{"compound": "sphalerite-type ZnS(110) carrying one H2S per surface Zn atom, one in three dissociated to SH and H", "system": "reaction S-H* + AlMe3 → S-AlMe2* + CH4 (first ligand exchange), cell cross-section 1.22 nm² parallel to the surface", "method": "r²SCAN+rVV10", "remark": "the reference surface relaxed to a lower form", "Bader charge of reacting H (TS) [e]": 0.26, "Bader charge of reacting Al (TS) [e]": 2.38, "Bader charge of reacting C (TS) [e]": -0.66}
{"compound": "O-terminated TiN(111) (O in all next-layer N positions) with H on one O in three", "system": "reaction O-H* + WF6 → O-WF5* + HF (first ligand exchange), cell cross-section 0.93 nm² parallel to the surface", "method": "r²SCAN+rVV10", "Bader charge of reacting H (TS) [e]": 0.73, "Bader charge of reacting W (TS) [e]": 3.13, "Bader charge of reacting F (TS) [e]": -0.75}
{"compound": "hydroxylated rutile-SnO2(110) carrying 4.7 terminal OH nm⁻² and 4.7 bridging OH nm⁻²", "system": "reaction O-H* + Sn(iPr)(NMe2)3 → O-Sn(iPr)(NMe2)2* + HNMe2 (first ligand exchange), cell cross-section 1.29 nm² parallel to the surface", "method": "r²SCAN+rVV10", "remark": "sensitive to the slab's thickness", "Bader charge of reacting H (TS) [e]": 0.62, "Bader charge of reacting Sn (TS) [e]": 1.94, "Bader charge of reacting N (TS) [e]": -1.20}
{"compound": "β-Si3N4(0001) surface with 6.0 NH2/nm² and 6.0 NH/nm²", "system": "reaction N-H* + In(NMe2)3 → N-In(NMe2)2* + HNMe2 (first ligand exchange), calculated in a cell of 1.50 square nanometers", "method": "r²SCAN+rVV10", "remark": "charges from the smooth valence density", "Bader partial charge q of the H reaction center in the transition state [e]": 0.48, "Bader partial charge q of the In reaction center in the transition state [e]": 1.61}
{"compound": "hydroxylated monoclinic HfO2(-111) surface with terminal and bridging OH densities of 2.3 and 2.3 nm⁻², respectively", "system": "reaction O-H* + VOCl3 → O-VOCl2* + HCl (first ligand exchange), cell cross-section 1.31 nm² parallel to the surface", "method": "r²SCAN+rVV10", "remark": "the saddle covers only part of the step; the saddle may be that of another motion", "Bader charge of reacting H (TS) [e]": 0.60, "Bader charge of reacting V (TS) [e]": 2.10, "Bader charge of reacting Cl (TS) [e]": -0.52}